[transition-state theory on r2SCAN+rVV10] α-cristobalite SiO2(101) with 4.9 Cl per nm², (dimethylamino)trimethylsilane adsorbed, 1.63 nm² cell, gas at 10 Pa (remark: not checked against measurements): log10 θeq of the intact molecule at 250 °C, neglecting reactions = -9.3